First-principles data

Tb4Zr2N5 in C2/m by r2SCAN => formation energy from the elements -1.76 eV per atom
tetragonal ordered ThCd₀.₅Zn₀.₅AsN in P4/nmm, No. 129 by r2SCAN+rVV10 => formation energy from the elements -1.30 eV per atom
weberite-type La₃O₇Ta by HSE06 => formation energy from the elements -3.48 eV per atom
tetragonal scheelite BiVO4 in I41/a by HSE06 => formation energy from the elements -1.95 eV per atom
rhombohedral C₂Hg₂Ta₃ in R3̄m, No. 166 by r2SCAN => formation energy from the elements -0.35 eV per atom
monoclinic ordered Ga₀.₅Al₁.₅O₃ in P2₁/c, No. 14 by HSE06 => formation energy from the elements -2.84 eV per atom
Ti9Hg2B16 in P-3m1 by r2SCAN => formation energy from the elements -0.99 eV per atom
orthorhombic CHf₃N₄Sc₂ in Cmcm, No. 63 by r2SCAN => formation energy from the elements -1.90 eV per atom
tetragonal ordered InAs₀.₅P₀.₅ in I4̄2d, No. 122 by r2SCAN+rVV10 => formation energy from the elements -0.35 eV per atom
orthorhombic As₄Hf₃Si₂ in Pmmn, No. 59 by r2SCAN => formation energy from the elements -0.79 eV per atom
tetragonal CuO₅SeTh₂Y in P4/nmm, No. 129 by r2SCAN => formation energy from the elements -3.39 eV per atom
triclinic AlF₁₉H₂₀Mg₃O₂₁Zn₁₆ in P1, No. 1 by r2SCAN => formation energy from the elements -1.96 eV per atom
rhombohedral O₃₂Ti₁₃Zn₆ in R3, No. 146 by HSE06 => formation energy from the elements -2.80 eV per atom
trigonal Al₂CoTe₄ in P3̄m1, No. 164 by r2SCAN+rVV10 => formation energy from the elements -0.35 eV per atom
Ru2Ir3ZnAlSi3 in C2/m by r2SCAN => formation energy from the elements -0.60 eV per atom
monoclinic KO₆SbSr₃ in C2/c, No. 15 by r2SCAN => formation energy from the elements -2.49 eV per atom
tetragonal Cu₂S₄SiSr in I4̄2m, No. 121 by r2SCAN => formation energy from the elements -1.03 eV per atom
Be3TeSe2 in I-4m2 by r2SCAN+rVV10 => formation energy from the elements -0.75 eV per atom
Mg12Zn3MoTe16 in I-42m by r2SCAN+rVV10 => formation energy from the elements -0.79 eV per atom
rhombohedral CsGa₅Th₂ in R3̄m, No. 166 by r2SCAN+rVV10 => formation energy from the elements -0.58 eV per atom
AcGaO3 in R-3c by HSE06 => formation energy from the elements -2.78 eV per atom
rhombohedral C₆Hf₅O₂Ta₂ in R3̄m, No. 166 by r2SCAN => formation energy from the elements -1.49 eV per atom
tetragonal Pr₂S₂Se in I4̄2d, No. 122 by HSE06+D3 => formation energy from the elements -2.35 eV per atom
Na3LiP2O7 in C2221 by r2SCAN+rVV10 => formation energy from the elements -2.50 eV per atom
triclinic O₅₂P₈Ti₅W₇ in P1̄, No. 2 by r2SCAN+U => formation energy from the elements -2.48 eV per atom
Sr2Sc2O5 in C2/m by r2SCAN => formation energy from the elements -3.42 eV per atom
monoclinic Zn₂(CO₃)(OH)₂ in P2₁/c, No. 14 by r2SCAN => formation energy from the elements -1.43 eV per atom
orthorhombic Ge₂Hf₂IrSc in Cmcm, No. 63 by r2SCAN => formation energy from the elements -0.88 eV per atom
triclinic Fe₅H₉O₄₉PbS₁₂ in P1, No. 1 by r2SCAN+U+rVV10 => formation energy from the elements -1.46 eV per atom
orthorhombic Hf₂Te₁₁ in Amm2, No. 38 by r2SCAN+D4 => formation energy from the elements -0.45 eV per atom
cubic Ni₁₂Si in Im3̄, No. 204 by r2SCAN => formation energy from the elements 0.01 eV per atom
monoclinic Bi₇Cu₇KO₈RuSe₈ in Pm, No. 6 by r2SCAN => formation energy from the elements -0.75 eV per atom